Crystal; Functional; Electron effective mass [electron masses]
ZrNiGe half-Heusler; LDA; 0.64